DFT results

formula  space group  case  method  remark  result
AlB2-type NbB2  P6/mmm  Er substituting for Nb, 1 in 8  PBEsol  -  lattice parameter along the a axis 3.106 angstrom; lattice parameter c 3.324 angstrom; average bond length at the dopant site (12 nearest neighbors) 2.461 angstrom; per-atom volume change ΔV/V0 1.725 %
ordered Ga0.8Al0.2P0.2Sb0.8  R3m, rhombohedral  (11-20) surface, 6.4-Å-thick slab  PBEsol  -  IP 4.8 eV
TiTa3Nb2C3  P3m1, trigonal  Va_C^0 (site 3 of 3), 36-atom supercell, elemental reference states  optB88-vdW  doubtful: it includes the strain energy of another functional's geometry  defect formation enthalpy ΔHf 2.7 eV
Hf2TiSSe5  P3m1, trigonal  Va_S^0, supercell of 36 atoms  r²SCAN+D3(BJ)  -  mean outward relaxation of the nearest neighbours around the defect 0.006 angstrom; largest displacement of a host atom 0.058 angstrom